According to r2SCAN+rVV10, CrCp2 adsorbed on α-cristobalite SiO2(101) with 4.9 single silanols per nm² (intact molecule, surface coverage 0.61 nm^-2) has a shortest adsorbate-surface Cr(ads)···H(surf) contact (non-bonded) of 2.71 Å, a largest change in chromium-carbon bond length on adsorption of -0.055 Å and a largest Δd(C-C) on adsorption of 0.015 Å.